DFT results

crystal; symmetry; theory; remark; computed VBM–CBM gap [eV]
In2SiF6; P63mc; HSE06; -; 4.66
Mn3FeP2; Pmc2_1; r2SCAN; -; 0.00
Mn(BF4)2; Pnma; HSE06; -; 7.84
MgCoSn; P4/nmm; r2SCAN; -; 0.00
Rb2TbErSe4; P2/m; r2SCAN+rVV10; 4f levels left out; 2.23
MgTaMoO6; P4_2nm; HSE06; -; 1.79
Na4TbY3S8; R-3m; HSE06; 4f levels left out; 3.24
Sn2O(CN2); Pccn; HSE06; -; 1.99
BaZrSe3; Pm-3m; HSE06; -; 0.68
Ti2SbN; P6_3/mmc; r2SCAN; -; 0.00
Sb3O2S3; I4/mmm; HSE06; -; 0.42
C9H14Cl4; P-1; HSE06; -; 5.98
HgUBr6; P-1; HSE06; -; 2.80
HfNbAs2Te2; Imm2; r2SCAN; -; 0.00
Na3UGe2Te6; C2/m; HSE06; -; 0.90
CuAuS4; P2/c; HSE06; -; 0.67
CsTl2CeF6; P21/c; r2SCAN+U; -; 1.54
Na3Sc2PuSe6; C2/m; HSE06; -; 1.91
C32H30N2O8; P1; HSE06; -; 2.98
C7H9Cl2GaN; C2/m; r2SCAN+rVV10; -; 3.36
Fr3WH7; Fmm2; HSE06; -; 2.38
Rb2MnSnCl6; Fm-3m; HSE06; -; 3.33
Nb2Cr; I4/mmm; r2SCAN; -; 0.00
Na2TiVO5; Cmc2_1; HSE06; -; 3.25
BaLaCuS3; Pnma; HSE06; -; 2.12
CoAuF5; C2/c; r2SCAN+U; -; 1.19
Fe5Ir6Ga; Cmmm; r2SCAN; -; 0.00
RbCmSe4; P4/nbm; HSE06; -; 1.38
Cu2Au8Zn3; Cmmm; HSE06; -; 0.00
Ba7Mg2Au2; Cmmm; r2SCAN; -; 0.00
La6RuIr2Au; R3; r2SCAN; -; 0.00
PbMnF4; C2/c; HSE06; -; 4.30